Calculated properties

Crystal; Case; Theory; Remark; Fermi contact term for ¹¹⁵In [MHz]; Smallest-magnitude principal value of the ¹¹⁵In hyperfine tensor [MHz]; ¹¹⁵In A-tensor principal value (middle by absolute value) [MHz]; Largest-magnitude principal value of the ¹¹⁵In hyperfine tensor [MHz]
low-density amorphous InGaZnO4 (4.75 g/cm³); "In atom (neighbours O at 2.07, 2.13, 2.13, 2.17 and 2.17 Å; nearest metal Ga at 2.98 Å; 4.66 Å from the defect) at an O vacancy holding one H (charge 0; as H on metal; the missing O was bonded to 2 Ga and 1 Zn; nearest metals Zn at 1.7 Å, Ga at 1.7 Å, Ga at 2.7 Å, Ga at 3.6 Å and In at 3.8 Å)"; LAK on r2SCAN geometries; "not checked against measurements; a learned potential made the glass; it may ionize in a larger cell; the isotropic part lacks core polarization; this form is never the stable one in HSE06"; 100; 98.0; 101; 102
amorphous In-Zn mixed oxide with a molar In-to-Zn ratio of 5:1; "In atom (neighbours O at 2.01, 2.07 and 2.17 Å; nearest metal Zn at 3.36 Å; 1.79 Å from the defect) with the most spin in its sphere at an O vacancy (charge +1; the missing O was bonded to 3 In; nearest metals In at 1.8 Å, In at 2.0 Å, In at 2.2 Å, In at 3.6 Å and In at 3.6 Å)"; r²SCAN; "not checked against measurements; a learned potential made the glass; this method's Ga and In couplings were 30 to 70% too small in two measured radicals; the isotropic part lacks core polarization; this form is never the stable one in HSE06"; 2552; 2467; 2468; 2723